Computed values

HISS gives V4Mn (I4/m) a frequency of the lowest Γ-point optical mode (negative values denote imaginary frequencies) of 212.8 cm^-1.

DFT-PBEsol gives Se2 Te2 Y3 (C2/m) a frequency of the lowest Γ-point optical mode (negative values denote imaginary frequencies) of 64.98 cm^-1.

hybrid DFT (HSE06) gives As2 Bi1 La4 Te1 (P2/m) a frequency of the lowest Γ-point optical mode (negative values denote imaginary frequencies) of 64.49 cm^-1.

EAM (force field) gives Au5 Ta1 (P6̄2m) a frequency of the lowest Γ-point optical mode (negative values denote imaginary frequencies) of 42.77 cm^-1.

MACE-MPA-0 (machine-learned potential) predicts that Ta5In11 (P4mm) has a frequency of the lowest Γ-point optical mode (negative values denote imaginary frequencies) of 11.13 cm^-1.

r2SCAN+D3(BJ) gives CH3N3O2Se (P-1) (at 8 GPa) a frequency of the lowest Γ-point optical mode (negative values denote imaginary frequencies) of 60.35 cm^-1.

PET-OMAD-S (machine-learned potential) gives Hg4 S2 Sn1 Te3 (I4mm) a frequency of the lowest Γ-point optical mode (negative values denote imaginary frequencies) of -60.41 cm^-1.

DFT-PBEsol predicts that LuAuPd4 (F-43m) has a frequency of the lowest Γ-point optical mode (negative values denote imaginary frequencies) of 47.37 cm^-1.

MACE-MPA-0 (machine-learned potential) predicts that Cu2 Mg1 Te4 Ti1 (I4̄) has a frequency of the lowest Γ-point optical mode (negative values denote imaginary frequencies) of 49.17 cm^-1.

MACE-MPA-0 (machine-learned potential) predicts that Ag2 Cu7 (P3̄1m) has a frequency of the lowest Γ-point optical mode (negative values denote imaginary frequencies) of 71.59 cm^-1.

SevenNet-0 (machine-learned potential) predicts that Cr1 Mo6 V1 (Cmmm) has a frequency of the lowest Γ-point optical mode (negative values denote imaginary frequencies) of 71.96 cm^-1.

EAM (force field) predicts that Ag7 Ni1 (I4/mmm) has a frequency of the lowest Γ-point optical mode (negative values denote imaginary frequencies) of 81.30 cm^-1.

rVV10 gives C6N6O3 (P21/c) (at 4 GPa) a frequency of the lowest Γ-point optical mode (negative values denote imaginary frequencies) of 30.33 cm^-1.

EAM (force field) gives Cu4 Ni2 Pd1 (P1̄) a frequency of the lowest Γ-point optical mode (negative values denote imaginary frequencies) of 124.4 cm^-1.

PET-OMat-S (machine-learned potential) gives Eu6FeCoC8 (P-1) a frequency of the lowest Γ-point optical mode (negative values denote imaginary frequencies) of -34.46 cm^-1.

DFT-PBEsol predicts that Al2 Ba1 O8 Sn2 (P3̄) has a frequency of the lowest Γ-point optical mode (negative values denote imaginary frequencies) of 29.09 cm^-1, an average high-frequency dielectric constant of 3.011, a mean long-wavelength refractive index of 1.735 and an optical birefringence (extraordinary minus ordinary) of 0.007.

DFT-PBEsol predicts that Mn3 Pt5 (P4/mmm) (remark: not the ground state) has a frequency of the lowest Γ-point optical mode (negative values denote imaginary frequencies) of 47.84 cm^-1.

PET-OMat-S (machine-learned potential) gives As1 Bi1 Co2 S2 (P2₁) a frequency of the lowest Γ-point optical mode (negative values denote imaginary frequencies) of 90.18 cm^-1.

PET-OMat-S (machine-learned potential) predicts that Co1 Fe1 Pd1 V1 (Pmmm) has a frequency of the lowest Γ-point optical mode (negative values denote imaginary frequencies) of 118.1 cm^-1.

DFT (LDA) predicts that Co1 Ru3 Sc2 (R3̄m) has a frequency of the lowest Γ-point optical mode (negative values denote imaginary frequencies) of 105.2 cm^-1.

hybrid DFT (HSE06) predicts that Ge2 Mg1 Pd1 Pt1 (I4̄m2) has a frequency of the lowest Γ-point optical mode (negative values denote imaginary frequencies) of 25.73 cm^-1.

DFT-PBEsol gives Ag3 S8 Sc3 V1 (R3̄m) a frequency of the lowest Γ-point optical mode (negative values denote imaginary frequencies) of -32.44 cm^-1.

PET-OMAD-S (machine-learned potential) predicts that Pb3 Pd2 Zr1 (Fmm2) has a frequency of the lowest Γ-point optical mode (negative values denote imaginary frequencies) of 32.88 cm^-1.

PET-OMat-S (machine-learned potential) gives Fe3Al2Ga (P-3m1) a frequency of the lowest Γ-point optical mode (negative values denote imaginary frequencies) of 118.6 cm^-1.

MACE-MPA-0 (machine-learned potential) gives Ti3Re8Al (P3m1) a frequency of the lowest Γ-point optical mode (negative values denote imaginary frequencies) of 49.80 cm^-1.

HSE06+D3(BJ) gives C16H6N4O4 (P21) a frequency of the lowest Γ-point optical mode (negative values denote imaginary frequencies) of 23.21 cm^-1.

SevenNet-0 (machine-learned potential) predicts that Ge1 O8 Si1 Sn2 (I4̄) has a frequency of the lowest Γ-point optical mode (negative values denote imaginary frequencies) of 91.59 cm^-1.

DFT-PBEsol predicts that V10Cr (C2/m) has a frequency of the lowest Γ-point optical mode (negative values denote imaginary frequencies) of 143.9 cm^-1.

DFT-PBEsol predicts that Br6 K2 Si1 (I4/m) has a frequency of the lowest Γ-point optical mode (negative values denote imaginary frequencies) of 22.95 cm^-1, an average high-frequency dielectric constant of 3.537, a reflectance at 589 nm of 14.06 %, a n(589 nm) of 2.199, an imaginary part of the refractive index at 589 nm of 0.040 and a n(193 nm) of 3.001.

SevenNet-0 (machine-learned potential) gives Hg3 S1 Te3 Zn1 (R3m) a frequency of the lowest Γ-point optical mode (negative values denote imaginary frequencies) of 15.11 cm^-1.

MACE-MPA-0 (machine-learned potential) predicts that TiV2AlC2 (P63/mmc) has a frequency of the lowest Γ-point optical mode (negative values denote imaginary frequencies) of 82.81 cm^-1.

PET-OMat-S (machine-learned potential) predicts that Ni1 Pd2 Pt1 Si4 (Amm2) has a frequency of the lowest Γ-point optical mode (negative values denote imaginary frequencies) of 81.95 cm^-1.